Calculated properties

monoclinic In2Al2S5O in #5, (100) surface plane, t_film = 18.1 Å by r²SCAN => VBM depth below vacuum 5.92 eV
GeSiP2, sheet by GGA-PBE => VBM depth below vacuum 5.74 eV
β-gallium(II) selenide in #194, sheet, 3-layer stack by SCAN => VBM depth below vacuum 5.55 eV; vs experimental value: GaSe (phase not stated): ionisation energy = 5.4 eV
CrSiTe3 in R-3, sheet, 1 layer by r²SCAN => VBM depth below vacuum 5.15 eV
tetragonal SnSiC2 in #122, (110) surface plane, t_film = 8.4 Å by rev-vdW-DF2 => VBM depth below vacuum 5.28 eV
rhombohedral MgPbSSe in #160, (11-20) surface plane, t_film = 4.0 Å by HSE06@PBE => VBM depth below vacuum 5.91 eV
B4 magnesia, (10-10) surface plane, t_film = 8.6 Å by LAK => VBM depth below vacuum 5.77 eV; vs experimental value: MgO (Fm-3m): ionisation energy = 9.1 eV (UPS)
trigonal GaAlP2 in #156, (11-20) surface plane, t_film = 9.7 Å by revPBE+D3 => VBM depth below vacuum 5.57 eV
hexagonal indium monotelluride in #194, sheet, 2-layer stack by LDA => VBM depth below vacuum 4.93 eV
gamma-tin(II) fluoride in #92, (001) surface plane, t_film = 6.2 Å by GGA-PBEsol => VBM depth below vacuum 5.82 eV
rhombohedral lithium hexafluoroaurate in #148, (10-10) surface plane, t_film = 5.8 Å by GGA-PBE => VBM depth below vacuum 7.77 eV
cubic thallium hexachlorostannate in #225, (111) surface plane, t_film = 5.9 Å by HSE06@PBE => VBM depth below vacuum 8.22 eV
monoclinic Sn4SeS3 in #6, sheet, 1 layer thick by GGA-PBEsol => VBM depth below vacuum 4.34 eV
tetragonal zircon BiVO4 in I41/amd, (110) surface, 10.3 Å film by r²SCAN => VBM depth below vacuum 7.90 eV
trigonal Al2NP in #156, (11-20) surface plane, t_film = 3.5 Å by GGA-PBEsol => VBM depth below vacuum 5.78 eV
rhombohedral In2SeS in #160, sheet, 2-layer stack by LDA (remark: doubtful) => VBM depth below vacuum 6.02 eV